Simulation summary

## *SiH2N(CH3)2 decomposition to *N(CH3)2 + *SiH2 over the Ni/Si-terminated (010) facet of NiSi (lattice constants b < a < c)
rev-vdW-DF2 results
remark: not checked against measurements
Δ_rE for separately adsorbed species: -0.11 eV

## CCHCCC* dissociation into CCHCC* and C* on the Al/Ru-terminated RuAl(110) surface
r2SCAN+rVV10//rev-vdW-DF2 results
remark: not checked against measurements; the slab's lower magnetic state isn't used
Δ_rE for separately adsorbed species: -0.58 eV

## elementary step cyclo[C(CH3)(SiH)CHCHCHCH]* → (MeCp)* + SiH* on Si-terminated (021) ZrSi2 in the c < a < b axis convention
rev-vdW-DF2 results
remark: not checked against measurements
Δ_rE for separately adsorbed species: -0.63 eV

## BH3* → BH2* + H* on acac-precovered Mo(110) (2.3 acac/nm²), 1.75 nm² cell, acac: acetylacetonate
r2SCAN+rVV10//rev-vdW-DF2 results
remark: not checked against measurements; the layer rearranges into a higher form than its reference, and a lower one may exist; the layer has a lower arrangement that the search missed
Δ_rE for separately adsorbed species: -0.21 eV

## β-Si3N4(0001) with 6.0 NH2 and 6.0 NH per nm², etch step (*N)GeF3 + HF(g) → *NH + GeF4(g) (HF breaking the last Ge-N back bond; once the site has reacted with 2 HF; Ge in place of the reacting Si atom; the site also has a dative bond to *NH; the site also has a dative bond to *NH2), 1.50 nm² cell
rev-vdW-DF2//r2SCAN+rVV10 results
remark: not checked against measurements; other bonds change too; the by-product is still bonded; the reference surface relaxed to a lower form
relative energy of the adsorbed product state (separated reactants = 0): -0.83 eV
desorption energy E_des of the volatile product: 1.39 eV

## elementary step HI* → H* + I* over the silicon-terminated (112) facet of tetragonal WSi2 with chlorine preadsorbed at 4.8 atoms nm⁻², in-plane cell area 1.24 nm²
optB88-vdW//rev-vdW-DF2 results
remark: not checked against measurements; the surface itself rearranges; the layer rearranges into a higher form than its reference, and a lower one may exist
Δ_rE for separately adsorbed species: -0.95 eV

## the reaction CH3CH2CHC* → CH3CHCHC* + H* on Si/Ti-terminated C54-TiSi2(131) (axes a < b < c)
r2SCAN+rVV10//rev-vdW-DF2 results
remark: not checked against measurements
Δ_rE for separately adsorbed species: 0.09 eV

## elementary step CH2CHCCH* + * → CHCHCCH* + H* on Ir(100)
r2SCAN+rVV10//rev-vdW-DF2 results
remark: not checked against measurements
Δ_rE for separately adsorbed species: -0.42 eV

## reaction SiCl* → Cl* + Si* on Si-terminated TaSi2(10-12) precovered with 11.8 Si per nm², in-plane cell area 1.53 nm²
r2SCAN+rVV10//rev-vdW-DF2 results
remark: not checked against measurements; the surface itself rearranges; the layer rearranges into a higher form than its reference, and a lower one may exist
Δ_rE for separately adsorbed species: -0.30 eV

## elementary step CHCF2* + * → CCF2* + H* on Rh(100)
r2SCAN+rVV10//rev-vdW-DF2 results
remark: not checked against measurements
Δ_rE for separately adsorbed species: -0.53 eV

## Si0.5Ge0.5(100)-2×1 with one Cl saturating the dangling bond of each dimer atom, etch step (*Ge)2SiCl2 → the surface without it + SiCl2(g) (SiCl2 leaving; once the site has reacted with 1 HCl), at the Si that starts bonded to Cl at 2.05, Cl at 2.07, Ge at 2.40 and Ge at 2.41 Å, whose 2.41 Å bond breaks, whose 2.40 Å bond breaks, 1.22 nm² cell
RPBE//r2SCAN+rVV10 results
remark: r2SCAN+rVV10 missed its lab check on desorption; includes the strain of a crowded layer; one random arrangement of the alloy
ΔE_rxn (to separated products): 0.68 eV
desorption energy E_des of the volatile product: -0.26 eV

## clean Pt(111), reaction GaMe3 → GaMe2* + Me* (dissociative adsorption), A = 1.07 nm² per surface cell
RPBE//r2SCAN+rVV10 results
remark: not checked against measurements; its electronic state is in doubt
energy of the product relative to the separated reactants: -1.00 eV